{"formula": "InAl3GaP3As2", "sg": "Cm", "xc": "GFN1-xTB (tight binding)", "formation energy referenced to the Imm2 phases of InAl₄P₃As₂ and InGa₄P₃As₂ [meV per atom]": -19.80}